First-principles data

Compound & Symmetry & Case & Functional & Remark & Result \\
\hline
ZnInGaO4 & R3m & N on O's site, ordered model, (3 Ga + 1 Zn)-coordinated O site, charge -1, no free-carrier scattering, 1e20 defects/cm³, 300 K, relaxation-time approximation & r2SCAN + T-matrix and Boltzmann transport & this method missed its lab check on dopants that give free carriers; the defect's scattering is probably a little low; the real, disordered material conducts heat much less well & phonon frequency f_50 at 50% of the accumulated κ$_{ph}$ 1.7 THz; phonon mean free path at 50% cumulative thermal conductivity 180 nm \\
a parallel bilayer of HfSe2 on GaSe in AbbA BcA stacking & - & sites lettered from the bottom, anions in capitals, strained to a common lattice & HSE06 on r2SCAN+rVV10 geometries & not checked against measurements & Γ-point valence band edge referenced to the upper vacuum level -6.109 eV; wavefunction weight on layer 1 from the bottom at the valence band edge E$_{v}$ 0.00 %; wavefunction weight on layer 2 from the bottom at the valence band edge E$_{v}$ 100 %; CBM at M vs. vacuum (top surface) -4.826 eV; fraction of the CBM state localized on layer 1 from the bottom 0.00 %; fraction of the CBM state localized on layer 2 from the bottom 100 % \\
SiH$_{3}$ on Cl/Rh(111) at an Cl precoverage of 4.0 atoms/nm² & - & cell cross-section 1.01 nm^2 & rev-vdW-DF2 & an adsorbed state may be short-lived & minimum adsorbate–surface Si–Rh distance 2.29 angstrom; minimum adsorbate–surface H–Rh distance 1.63 angstrom; max. Si-H bond length (adsorbate) 1.90 angstrom \\
surface reaction CH$_{2}$C(C)CH$_{2}$* → CH$_{2}$CC* + CH$_{2}$* on the N termination of ε-phase TaN(10$\bar{1}$1) & - & - & harmonic transition-state theory on r2SCAN+rVV10//rev-vdW-DF2 & the same calculation in rev-vdW-DF2 missed its lab check on barriers & lg(k$_{fwd}$/s⁻¹) at 200 °C -2.0; lg(k$_{fwd}$/s⁻¹) at 300 °C 0.7; lg(k$_{fwd}$/s⁻¹) at 400 °C 2.7; log10 of the reverse rate coefficient in s⁻¹ per surface site at 300 °C, for unit coverages of the reacting species -8.1 \\